Calculated properties

When a (110) slab of TiAl$_{2}$Si (titanium aluminum silicide) (I4/mmm) is calculated with DFT (r2SCAN), the WF is 4.03 eV.

When the (103) surface of SmCu2Si2 (I4/mmm) is calculated with DFT (r2SCAN), the WF is 4.09 eV.

When the (111) surface of RaB6 (Pm-3m) is calculated with r²SCAN+rVV10, the WF is 3.64 eV.

We ran DFT (r2SCAN) on a (010) slab of TiW$_{2}$Ga$_{2}$B$_{4}$ (titanium tungsten gallium boride) (Immm) and found that its WF is 3.83 eV.

When an intermetallic Sc$_{2}$Pt$_{5}$Al(041) slab (Pbam) is calculated with DFT (r2SCAN), the WF is 4.52 eV.

When a (103) slab of PaCo$_{2}$Si$_{2}$ (protactinium cobalt silicide) (I4/mmm) is calculated with DFT (r2SCAN), the WF is 4.24 eV.

We ran DFT (r2SCAN) on a (100) slab of AgCu$_{2}$Se$_{2}$ (silver copper selenide) (P-42$_{1}$m) and found that its WF is 5.18 eV.

When a (041) slab of W$_{2}$AlB$_{2}$ (tungsten aluminum boride) (Cmmm) is calculated with DFT (r2SCAN), the WF is 4.65 eV.